| Formula | Space group | System | Method | Remark | Result |
|---|---|---|---|---|---|
| BaCaIrGa | R3m | - | SCAN+rVV10 | - | density of states within about 0.4 eV of the Fermi energy 0.777 states/eV per atom |
| CoGa2 | P21/m | - | r2SCAN+SOC | - | density of states within about 0.4 eV of the Fermi energy 0.377 states/eV per atom |
| In2Ga3AlAs6 | Pmm2 | neutral In-on-Ga antisite (site 2 of 2), 48-atom cell | DD-r2SCANH | - | calculated largest energy gap near the Fermi level 1.122 eV; calculated energy gap between occupied and unoccupied states 1.122 eV |
| Hf2TiNi4Si4 | Immm | Ag substituting for Ni, 1 in 12 | SevenNet-0 (machine-learned potential) | - | energy of substitution 2.02 eV |
| CeCuOS | P4/nmm | (100) facet, d_slab = 5.8 Å | DFT-r2SCAN | - | density of states within about 0.2 eV of the Fermi energy 0.678 states/eV per atom; near-E_F spin polarization 99.76 %; highest spin magnetic moment among all atomic sites 0.948 μB |
| Ti10Al3Sb3 | P-62m | neutral point defect Vac_Sb, periodic cell with 32 atoms | v2-sregTM | - | density of states within about 0.4 eV of the Fermi energy 0.996 states/eV per atom |
| Ti3Ir2Ge3 | P-62m | (10-10) surface, 6.1 Å film | optB88-vdW | doubtful: it includes the strain energy of another functional's geometry | specific surface energy 2.04 J m-2 |
| BaLa2Mn2O7 | I4/mmm | neutral point defect Ba_La, periodic cell with 24 atoms | DFT-PBEsol | - | density of states within about 0.4 eV of the Fermi energy 0.143 states/eV per atom; near-E_F spin polarization 37.81 %; M_tot per cell 14.9 μB; highest spin magnetic moment among all atomic sites 3.239 μB |
| CuHg2GaTe4 | I-42m | point defect Ni_Cu, substituted fraction x = 1/4 | DFT-HSE06 | - | calculated largest energy gap near the Fermi level 0.464 eV; calculated energy gap between occupied and unoccupied states 0.464 eV; M_tot per cell 1 μB; highest spin magnetic moment among all atomic sites 0.938 μB |
| Ca3Au2AgIn3 | P-62m | (10-10) facet, d_slab = 20.5 Å | DFT-PBEsol | - | vacuum work function 3.22 eV |
| Pb4SnS5 | I4/m | (100) facet, d_slab = 4.6 Å | DFT-HSE06 | - | specific surface energy 0.35 J m-2 |
| RbK2TiCl6 | R-3 | - | DFT (LDA) | - | highest spin magnetic moment among all atomic sites 0.767 μB |
| HfTiS2Se2 | C2/m | sheet, 2 layers | HSE06+D3 | - | ionisation energy 6.03 eV |
| CrGe2F6 | P-1 | 2D form, 2 layers thick | DFT-HSE06 | - | ionisation energy 5.31 eV |
| CuHg2InSe4 | Cm | (010) facet, d_slab = 10.5 Å | DFT-PBEsol | - | specific surface energy 0.25 J m-2 |
| BiAs3 | R-3m | (0001) surface, 3.7 Å film | DFT-PBEsol | - | ionisation energy 5.20 eV |
| BaSrGe3 | Cmcm | - | SG4 | doubtful: it includes the strain energy of another functional's geometry | ΔE_f -0.58 eV per atom |
| NbS | P3m1 | Cr substituting for Nb, 1 in 18 | PBEsol+DMFT | - | largest local d moment surviving at long times in the paramagnet 3.904 μB; largest instantaneous d-shell magnetic moment 4.068 μB |
| InSb3Se4Te2 | - | 2D form | DFT-HSE06 | doubtful | ionisation energy 5.85 eV |
| TiAuAl | - | (11-20) film, about 9 Å thick, with Cd for the outermost Al | DFT-r2SCAN | - | density of states within about 0.2 eV of the Fermi energy 1.012 states/eV per atom |
| Mo10Si5P | C2 | neutral point defect Vac_Mo (15-fold site), 32-atom supercell, referenced to the pure elements | DFT-PBEsol | - | energy of formation 1.72 eV |
| TaSi2C3 | Cmc2_1 | (110) facet, d_slab = 4.9 Å | DFT-HSE06 | - | calculated VBM–CBM gap 0.00 eV |
| MnAu2Zn | Fm-3m | (110) facet, d_slab = 6.6 Å | r2SCAN+rVV10 | - | vacuum work function 4.61 eV |
| Al3GaSb2As2 | Amm2 | - | DFT-HSE06 | - | ΔE_f -0.34 eV per atom |